Q: What does PET-OMat-S (machine-learned potential) give for Mg4ZnCd3S8 [P1]?
A: The G_Hill is 19.57 GPa, the Young's modulus (Voigt–Reuss–Hill average) is 52.52 GPa, the highest zone-center phonon frequency of the computed cell is 336.0 cm^-1, the enthalpy of mixing ΔH_mix from the Cm end members MgCdS2 and MgZnS2 is 1.999 meV per atom, the VRH Poisson's ratio is 0.342 and the polycrystalline longitudinal elastic wave velocity v_l is 4.973 km/s.

Q: What does PET-MAD-S 1.6 (machine-learned potential) give for RuTa5 [Cmmm]?
A: The G_Hill is 73.43 GPa, the Young's modulus (Voigt–Reuss–Hill average) is 192.1 GPa, the VRH Poisson's ratio is 0.308, the polycrystalline longitudinal elastic wave velocity v_l is 4.039 km/s, the transverse sound velocity v_t of the polycrystalline aggregate is 2.127 km/s and the Debye characteristic temperature from elastic data is 274.6 K.

Q: What does PET-OMat-S (machine-learned potential) give for W3Mo2Ni [Amm2]?
A: The G_Hill is 67.41 GPa, the Young's modulus (Voigt–Reuss–Hill average) is 185.7 GPa, the VRH Poisson's ratio is 0.378, the polycrystalline longitudinal elastic wave velocity v_l is 4.850 km/s, the transverse sound velocity v_t of the polycrystalline aggregate is 2.150 km/s and the Debye characteristic temperature from elastic data is 291.5 K.

Task: estimate the PET-OMat-S (machine-learned potential) result for Pt6Nb2TaW3 [C2/m].
Answer: G_Hill 126.1 GPa, Young's modulus (Voigt–Reuss–Hill average) 324.7 GPa, highest zone-center phonon frequency of the computed cell 218.2 cm^-1, enthalpy of mixing ΔH_mix from the Cmmm end members WNbPt2 and WTaPt2 -1.074 meV per atom, VRH Poisson's ratio 0.287 and polycrystalline longitudinal elastic wave velocity v_l 4.834 km/s

Q: What does SevenNet-l3i5 (machine-learned potential) give for Al2Mg3Co6Si [Immm]?
A: The G_Hill is 62.24 GPa, the Young's modulus (Voigt–Reuss–Hill average) is 164.0 GPa, the highest zone-center phonon frequency of the computed cell is 343.3 cm^-1, the enthalpy of mixing ΔH_mix from the Fm-3m end members Co2MgSi and Co2MgAl is -21.06 meV per atom, the VRH Poisson's ratio is 0.318 and the polycrystalline longitudinal elastic wave velocity v_l is 6.338 km/s.

Q: What does PET-OMAD-S (machine-learned potential) give for Sc5GeS5 [C2/m]?
A: The G_Hill is 52.13 GPa, the Young's modulus (Voigt–Reuss–Hill average) is 128.3 GPa, the highest zone-center phonon frequency of the computed cell is 314.1 cm^-1, the VRH Poisson's ratio is 0.231, the polycrystalline longitudinal elastic wave velocity v_l is 6.428 km/s and the transverse sound velocity v_t of the polycrystalline aggregate is 3.803 km/s.

Task: estimate the PET-MAD-S 1.6 (machine-learned potential) result for YAsS [Pnma].
Answer: G_Hill 55.43 GPa, Young's modulus (Voigt–Reuss–Hill average) 136.7 GPa, VRH Poisson's ratio 0.233, polycrystalline longitudinal elastic wave velocity v_l 5.532 km/s, transverse sound velocity v_t of the polycrystalline aggregate 3.266 km/s and Debye characteristic temperature from elastic data 391.3 K

Q: What does GAM give for Al2SrO4 [C2]?
A: The G_Hill is 42.88 GPa, the Young's modulus (Voigt–Reuss–Hill average) is 109.2 GPa, the VRH Poisson's ratio is 0.274, the polycrystalline longitudinal elastic wave velocity v_l is 6.358 km/s, the transverse sound velocity v_t of the polycrystalline aggregate is 3.550 km/s and the Debye characteristic temperature from elastic data is 484.4 K.

Task: estimate the PET-OMat-S (machine-learned potential) result for ZnLiKTe2 [I-4m2].
Answer: G_Hill 8.13 GPa, Young's modulus (Voigt–Reuss–Hill average) 21.45 GPa, elastic stiffness constant C11 47.85 GPa, elastic stiffness constant C12 5.53 GPa, elastic stiffness constant C13 9.97 GPa and elastic stiffness constant C33 33.54 GPa

Q: What does SevenNet-0 (machine-learned potential) give for Mg3SrBa2O6 [C2]?
A: The G_Hill is 37.26 GPa, the Young's modulus (Voigt–Reuss–Hill average) is 96.19 GPa, the highest zone-center phonon frequency of the computed cell is 605.5 cm^-1, the enthalpy of mixing ΔH_mix from the P3121 end members BaMgO2 and SrMgO2 is 4.239 meV per atom, the VRH Poisson's ratio is 0.291 and the polycrystalline longitudinal elastic wave velocity v_l is 5.408 km/s.

Task: estimate the EAM (force field) result for Al2AgCo [P-3m1] (remark: doubtful: it relaxed to a cell whose proportions differ from the given one's by over 8%).
Answer: G_Hill 37.43 GPa, Young's modulus (Voigt–Reuss–Hill average) 100.8 GPa, elastic stiffness constant C11 187.8 GPa, elastic stiffness constant C12 99.78 GPa, elastic stiffness constant C13 71.07 GPa and elastic stiffness constant C33 140.6 GPa

Task: estimate the PET-OMAD-S+D3(BJ) (machine-learned potential) result for Ga3NPAs [Imm2].
Answer: G_Hill 48.78 GPa, Young's modulus (Voigt–Reuss–Hill average) 126.2 GPa, VRH Poisson's ratio 0.294, estimated Vickers hardness (empirical correlation) 7.365 GPa, polycrystalline longitudinal elastic wave velocity v_l 5.598 km/s and transverse sound velocity v_t of the polycrystalline aggregate 3.026 km/s

Task: estimate the PET-OMat-S (machine-learned potential) result for W2MoTaB2 [Cmmm].
Answer: G_Hill 154.6 GPa, Young's modulus (Voigt–Reuss–Hill average) 392.1 GPa, highest zone-center phonon frequency of the computed cell 589.8 cm^-1, enthalpy of mixing ΔH_mix from the P4/mbm end members TaWB and MoWB 6.401 meV per atom, VRH Poisson's ratio 0.268 and polycrystalline longitudinal elastic wave velocity v_l 5.809 km/s

Task: estimate the PET-OMAD-S (machine-learned potential) result for Pb2Pd6Sc [P-62m].
Answer: G_Hill 32.26 GPa, Young's modulus (Voigt–Reuss–Hill average) 89.19 GPa, elastic stiffness constant C11 191.0 GPa, elastic stiffness constant C12 116.6 GPa, elastic stiffness constant C13 95.47 GPa and elastic stiffness constant C33 153.8 GPa

Q: What does PET-OMat-S (machine-learned potential) give for CoRhSrSi2 [I-4m2]?
A: The G_Hill is 59.10 GPa, the Young's modulus (Voigt–Reuss–Hill average) is 140.9 GPa, the elastic stiffness constant C11 is 186.7 GPa, the elastic stiffness constant C12 is 61.41 GPa, the elastic stiffness constant C13 is 47.43 GPa and the elastic stiffness constant C33 is 75.17 GPa.

Task: estimate the PBEsol result for HgCu2SiSSe3 [Cm].
Answer: G_Hill 26.15 GPa, Young's modulus (Voigt–Reuss–Hill average) 69.99 GPa, VRH Poisson's ratio 0.339, polycrystalline longitudinal elastic wave velocity v_l 4.182 km/s, transverse sound velocity v_t of the polycrystalline aggregate 2.066 km/s and Debye characteristic temperature from elastic data 249.6 K

Task: estimate the MACE-MPA-0 (machine-learned potential) result for Sm3LaN4 [Pm-3m].
Answer: G_Hill 92.75 GPa, Young's modulus (Voigt–Reuss–Hill average) 228.4 GPa, highest zone-center phonon frequency of the computed cell 344.0 cm^-1, VRH Poisson's ratio 0.231, polycrystalline longitudinal elastic wave velocity v_l 5.787 km/s and transverse sound velocity v_t of the polycrystalline aggregate 3.421 km/s

Task: estimate the PET-OMat-S (machine-learned potential) result for SnCr2Nb6 [Imm2].
Answer: G_Hill 37.19 GPa, Young's modulus (Voigt–Reuss–Hill average) 103.4 GPa, highest zone-center phonon frequency of the computed cell 240.2 cm^-1, enthalpy of mixing ΔH_mix from the I4/mmm end members Nb8Sn and Cr8Sn 19.96 meV per atom, VRH Poisson's ratio 0.391 and polycrystalline longitudinal elastic wave velocity v_l 4.983 km/s

Task: estimate the SevenNet-l3i5 (machine-learned potential) result for Ru2Sn3Pb [Fmm2].
Answer: G_Hill 21.77 GPa, Young's modulus (Voigt–Reuss–Hill average) 60.56 GPa, highest zone-center phonon frequency of the computed cell 174.8 cm^-1, enthalpy of mixing ΔH_mix from the I4/mcm end members RuSn2 and RuPb2 0.755 meV per atom, VRH Poisson's ratio 0.391 and polycrystalline longitudinal elastic wave velocity v_l 3.459 km/s

Task: estimate the PET-OMat-S (machine-learned potential) result for PdPt4Ti5 [P4/mmm].
Answer: G_Hill 75.87 GPa, Young's modulus (Voigt–Reuss–Hill average) 199.1 GPa, elastic stiffness constant C11 280.2 GPa, elastic stiffness constant C12 105.4 GPa, elastic stiffness constant C13 129.0 GPa and elastic stiffness constant C33 304.7 GPa

Q: What does r2SCAN give for Zn2PBr [I-42d]?
A: The G_Hill is 19.24 GPa, the Young's modulus (Voigt–Reuss–Hill average) is 50.91 GPa, the elastic stiffness constant C11 is 60.94 GPa, the elastic stiffness constant C12 is 39.35 GPa, the elastic stiffness constant C13 is 39.30 GPa and the elastic stiffness constant C33 is 76.06 GPa.

Q: What does r2SCAN give for Na2LiRhH6 [Fm-3m]?
A: The G_Hill is 35.33 GPa, the Young's modulus (Voigt–Reuss–Hill average) is 83.53 GPa, the elastic stiffness constant C11 is 84.14 GPa, the elastic stiffness constant C12 is 23.61 GPa, the elastic stiffness constant C44 is 39.18 GPa and the VRH Poisson's ratio is 0.182.

Q: What does HSE06 give for K2Mg2AsBi [P4mm]?
A: The G_Hill is 16.71 GPa, the Young's modulus (Voigt–Reuss–Hill average) is 40.87 GPa, the elastic stiffness constant C11 is 59.78 GPa, the elastic stiffness constant C12 is 7.71 GPa, the elastic stiffness constant C13 is 13.33 GPa and the elastic stiffness constant C33 is 36.39 GPa.

Task: estimate the PET-MAD-S 1.6+D3(BJ) (machine-learned potential) result for InK3F4 [R3m].
Answer: G_Hill 4.70 GPa, Young's modulus (Voigt–Reuss–Hill average) 13.40 GPa, elastic stiffness constant C11 38.56 GPa, elastic stiffness constant C12 31.05 GPa, elastic stiffness constant C13 21.31 GPa and elastic stiffness constant C33 47.58 GPa

Q: What does PET-OMat-S (machine-learned potential) give for Zn2HgCdTe4 [I-4]?
A: The G_Hill is 17.44 GPa, the Young's modulus (Voigt–Reuss–Hill average) is 45.34 GPa, the highest zone-center phonon frequency of the computed cell is 166.9 cm^-1, the enthalpy of mixing ΔH_mix from the I-42d end members HgZnTe2 and CdZnTe2 is 0.615 meV per atom, the VRH Poisson's ratio is 0.300 and the polycrystalline longitudinal elastic wave velocity v_l is 3.182 km/s.

Task: estimate the PET-OMat-S (machine-learned potential) result for NiPtBa6 [P-31c].
Answer: G_Hill 7.17 GPa, Young's modulus (Voigt–Reuss–Hill average) 18.14 GPa, elastic stiffness constant C11 21.71 GPa, elastic stiffness constant C12 8.60 GPa, elastic stiffness constant C13 7.36 GPa and elastic stiffness constant C33 25.64 GPa

Q: What does rVV10 give for SnPt3S4Se4 [P-3m1]?
A: The G_Hill is 27.65 GPa, the Young's modulus (Voigt–Reuss–Hill average) is 69.78 GPa, the elastic stiffness constant C11 is 155.8 GPa and the elastic stiffness constant C12 is 47.52 GPa.

Q: What does PBEsol give for Sc3Y5As7P [R3m]?
A: The G_Hill is 54.34 GPa, the Young's modulus (Voigt–Reuss–Hill average) is 134.9 GPa, the enthalpy of mixing ΔH_mix from the R-3m end members Y5Sc3As8 and Y5Sc3P8 is 4.746 meV per atom, the VRH Poisson's ratio is 0.241, the polycrystalline longitudinal elastic wave velocity v_l is 5.469 km/s and the transverse sound velocity v_t of the polycrystalline aggregate is 3.193 km/s.

Q: What does PET-OMat-S (machine-learned potential) give for Zn3CdS2Se2 [Cm]?
A: The G_Hill is 25.57 GPa, the Young's modulus (Voigt–Reuss–Hill average) is 66.78 GPa, the VRH Poisson's ratio is 0.306, the polycrystalline longitudinal elastic wave velocity v_l is 4.400 km/s, the transverse sound velocity v_t of the polycrystalline aggregate is 2.326 km/s and the Debye characteristic temperature from elastic data is 271.0 K.

Q: What does MACE-MPA-0 (machine-learned potential) give for Ca2Nb2O7 [C2/m]?
A: The G_Hill is 24.39 GPa, the Young's modulus (Voigt–Reuss–Hill average) is 66.08 GPa, the VRH Poisson's ratio is 0.355, the polycrystalline longitudinal elastic wave velocity v_l is 5.626 km/s, the transverse sound velocity v_t of the polycrystalline aggregate is 2.669 km/s and the Debye characteristic temperature from elastic data is 350.0 K.

Task: estimate the PET-OMAD-S+D3(BJ) (machine-learned potential) result for Mg2CaZnO4 [Pmm2] (remark: doubtful: the cell is unstable against strain in DFT).
Answer: G_Hill 76.23 GPa, Young's modulus (Voigt–Reuss–Hill average) 195.9 GPa, VRH Poisson's ratio 0.285, polycrystalline longitudinal elastic wave velocity v_l 7.573 km/s, transverse sound velocity v_t of the polycrystalline aggregate 4.154 km/s and Debye characteristic temperature from elastic data 634.8 K

Task: estimate the PET-OMat-S (machine-learned potential) result for AgZr5 [P4/mmm].
Answer: G_Hill 35.08 GPa, Young's modulus (Voigt–Reuss–Hill average) 93.12 GPa, elastic stiffness constant C11 138.0 GPa, elastic stiffness constant C12 48.01 GPa, elastic stiffness constant C13 80.52 GPa and elastic stiffness constant C33 115.9 GPa